compound & space group & case & functional & remark & result \\
\hline
alpha-quartz silicon dioxide & - & diffusion of interstitial magnesium, path: the lowest for long-range travel along one line, charge +2 & HSE06 & not checked against measurements & activation energy for migration 0.07 eV; migration volume ΔV_m = ∂E_m/∂P 3.8 Å^3; biaxial strain sensitivity of the activation energy for migration, (001) plane, tension positive 2 meV/%; lower limit over orientations of the slope of hopping barrier versus tensile strain, uniaxial loading along [100] -14 meV/%; highest change in migration barrier per unit tensile strain over all orientations, uniaxial stress along [100] 12 meV/% \\
AlZr3 & Pm-3m & carbon in an interstitial position (C_i) & LAK + defect scattering theory & not checked against measurements & dρ_0/dc (c → 0) 24.7 μΩ cm per at.% \\
gas-phase electron-impact dissociative ionization PtO(OH)2 + e⁻ → OH⁺ + PtO(OH) + 2e⁻ & - & - & r²SCAN-D4//ωB97X-D3(BJ) & not checked against measurements & reaction threshold energy from thermochemistry at 0 K 15.32 eV \\
Mo & Im-3m & step along [01-1] (that of faces tilted towards (111)) on the (211) surface, unreconstructed, one layer high, from the vicinal (533) surface with terraces 14.4 Å wide & LDA on rescaled PBEsol geometries & rough, as it depends on the slab's thickness; such dipoles came out smaller than the few measured ones & dipole moment per step-edge period μ_step (positive for a work function decrease) 0.105 D \\